AuTlSb [Pna2_1, orthorhombic], r2SCAN-relaxed structure, c < a < b by PBEsol (remark: without dispersion, so weakly bound layers or chains may lie too far apart) -> areal ballistic conductance for transport normal to the (111) plane 0.122 ×10¹⁵ S/m²
am-In2O3, In atom (bonded to 5 O; 3.42 Å from the defect) at an O vacancy (charge +2; the missing O was bonded to 3 In; nearest metals In at 2.2 Å, In at 2.6 Å, In at 2.7 Å, In at 3.4 Å and In at 3.7 Å) by LAK on r2SCAN geometries (remark: such values missed their lab check, which had only other elements; a learned potential made the glass; includes a lasting rearrangement of the glass) -> C_Q(¹¹⁵In) -299 MHz
the reaction CH3Cl* → CH3* + Cl* on Si-terminated TiSi(210) (axes b < c < a) by harmonic transition-state theory on optB88-vdW//rev-vdW-DF2 (remark: the same calculation in rev-vdW-DF2 missed its lab check on barriers) -> log10 of the forward rate constant in s⁻¹ at 200 °C 3.7, log10 of the forward rate constant in s⁻¹ at 300 °C 5.4, log10 of the forward rate constant in s⁻¹ at 400 °C 6.5, log10 of the reverse reaction rate per site in s⁻¹ at unit coverages and 300 °C -4.7, log10 of the probability of reaction per surface impingement from the gas at 300 °C -3.7
gaseous GeMe2(OSiMe3), name: dimethyl(trimethylsiloxo)germanium by ωB97M-V//ωB97X-D3(BJ) (remark: not checked against measurements) -> adiabatic ionization energy (AIE) 6.16 eV
SiOCH, modeled as methylated amorphous SiO2 with 2.8 Si-CH3 and 1.4 OH per nm², reaction O-H* + RuCpEt(CO)2 → O-Ru(C5H5)(CO)2* + C2H6 (RuCpEt(CO)2 = dicarbonyl(cyclopentadienyl)(ethyl)ruthenium) at a full inhibitor layer of bis(dimethylamino)dimethylsilane (bound by SiMe2(NMe2)2 + H* → SiC4H12N* + C2H7N; 0.7 per nm²), at a gas pressure of 10 Pa, in a 1.45 nm² simulation cell by transition-state theory on HSE06-D3(BJ)//r2SCAN+rVV10 (remark: not checked against measurements; an unconfirmed saddle; one patch of a glass that a learned potential made; the separated products may be too high; the slab may have a lower form; with estimated vibrations) -> log10 of net reaction events per site per second at 150 °C, disregarding competing reactions -20.8, log10 of net reaction events per site per second at 250 °C, disregarding competing reactions -17.1, log10 of net reaction events per site per second at 350 °C, disregarding competing reactions -14.5
electron-induced fragmentation of a free Zn(NCO) molecule into a singly charged zinc cation, neutral NCO and 2 outgoing electrons by B2GP-PLYP-D3(BJ)//ωB97X-D3(BJ) (remark: not checked against measurements) -> minimum energy thermochemically required for the reaction at 0 K 11.36 eV
tetragonal (P42/nmc) HfO2 with Gd on 6.25% of the cation sites, Sc on 6.25% of the cation sites and compensating vacancies on 3.12% of the O sites, stress-free, one quasi-random Hf28Gd2Sc2O62 cell by HSE06 (remark: not checked against measurements; the tetragonal cell is distorted, and is tetragonal only on average) -> average ion-clamped dielectric constant ε_∞ 4.36
reactant complex of the gas-phase reaction Hf(CH3)2Cp2 + HOSiH2OSiH2OH → Hf(OSiH2OSiH2OH)(CH3)Cp2 + CH4, singlet; path: proton relay through the neighboring OH; second reactant: a molecular model of a pair of neighbouring silanols; surface modeled: silica by PBE0-D3(BJ)//ωB97X-D3(BJ) (remark: not checked against measurements) -> enthalpy relative to the separated reactants at 298 K -29.8 kJ mol⁻¹
B on Si sites at the (211) twin boundary in C11b WSi2, one Si atom replaced by solute per 0.85 nm² of GB, 1.2 Å from the boundary plane by r²SCAN (remark: not checked against measurements) -> solute binding energy relative to a substitutional site in bulk WSi2, negative if bound -0.43 eV
decomposition of SiF4* into SiF3* and F* over the Mo/Si-terminated (110) facet of MoSi2 in its tetragonal phase by harmonic transition-state theory on optB88-vdW//rev-vdW-DF2 (remark: the same calculation in rev-vdW-DF2 missed its lab check on barriers; DFT didn't follow the whole path) -> log10 of the forward rate constant in s⁻¹ at 200 °C 7.3, log10 of the forward rate constant in s⁻¹ at 300 °C 8.1, log10 of the forward rate constant in s⁻¹ at 400 °C 8.7, log10 of the reverse reaction rate per site in s⁻¹ at unit coverages and 300 °C 3.6, log10 of the probability of reaction per surface impingement from the gas at 300 °C -4.0
amorphous HfO2 layer between (001)-oriented TiN electrodes, added O atom (bonded to 5 Ti at 2.05 to 2.26 Å; in the electrode's outer plane) at O on N's site (in the electrode's outer plane) in a stack by PBEsol ΔSCF on r2SCAN geometries (remark: atoms' shifts narrowly missed their lab check; one small model of the interface; the stack has a lower, rebuilt form; the oxide's binding energies are probably too high) -> O 1s core-electron binding energy (CEBE) from the Fermi level, with one-line calibration to experiment 530.74 eV
adsorbed Al atom on Al-terminated NiAl(111) (CsCl structure), unreconstructed surface, lowest-energy termination by PBEsol (remark: not checked against measurements; this ideal face wouldn't be stable in equilibrium) -> E_f^eff at 300 °C (relative to stoichiometric bulk) 0.50 eV
Ir(111) with adsorbed IrO2 by detailed balance with unit sticking on RPBE//rev-vdW-DF2 (remark: the same calculation in rev-vdW-DF2 missed its lab check on binding energies) -> log10 of the thermal desorption rate constant k_des in s⁻¹ at 200 °C -14.8, log10 of the thermal desorption rate constant k_des in s⁻¹ at 300 °C -9.2, log10 of the thermal desorption rate constant k_des in s⁻¹ at 400 °C -5.3
ditungsten carbide [P-31m, trigonal], Al_C defect, most favorable crystallographically distinct site, rich conditions limited only by the pure elements or spontaneous vacancies, no other intermetallics or compounds included by PBEsol on r2SCAN geometries (remark: not checked against measurements) -> Al impurity formation energy in the W-rich limit, referenced to bulk Al 4.53 eV, Al impurity formation energy in the C-rich limit, referenced to bulk Al 4.74 eV
the reactant complex of the gas-phase oxidative addition RhCl(CO) + N2H4 → Rh(NH2)2Cl(CO), triplet by ωB97X-D3(BJ) -> entropy difference ΔS vs. free reactants (298 K, 1 bar) -135.4 J/(mol K), Σq_Hirshfeld (atoms of reactant 1) -0.16 e, excess of spin-up over spin-down electrons on the first reactant's atoms 1.89
gas-phase DEA pathway from C3F8 to the fragment anion CF3⁻ and its neutral counterpart C2F5, parent molecule: octafluoropropane by ωB97M-V//ωB97X-D3(BJ) (remark: not checked against measurements) -> minimum energy thermochemically required for the reaction at 0 K 2.17 eV